[optB88-vdW] ZrTiSi2 (Pmc21), (010) surface, 15.5 Å film: calculated bandgap = 0.00 eV
[PBE+D3(BJ)] 2H-SiC (10-10) surface, 21.4 Å film, hydrogen-capped: calculated bandgap = 2.46 eV; vs observed: bulk SiC (2H, P63mc): band gap 3.33 eV
[GGA-PBEsol] ScCo2Si2 (100) surface (I4/mmm), 7.5 Å film: surface energy γ = 2.55 J m-2
[HSE] GeBi2Te4 (R3m) (remark: doubtful: the step to a band edge, which was taken from another method's bands, may not hold here): calculated bandgap = 0.49 eV; vs observed: GeBi2Te4 (trigonal, R-3m): band gap 0.19 eV
[LDA] B2 NiAl (Pm-3m), (110) surface, 12.1 Å film: surface energy γ = 2.05 J m-2
[GGA-PBEsol] Ca2AgGe (010) surface (Amm2), 3.9 Å film: calculated bandgap = 0.00 eV
[GGA-PBEsol] Ti2CN (R-3m), molybdenum replacing titanium, 12.5% Mo: cell parameter a = 3.007 Å, c lattice constant = 14.79 Å, mean dopant–neighbour distance over the 6 closest atoms = 2.144 Å, lattice volume change on a per-atom basis = 0.499 %
[LDA] InSb (P3m1), neutral In-on-Sb antisite, 36-atom cell (remark: doubtful): total magnetic moment per cell = 0.002 μ_B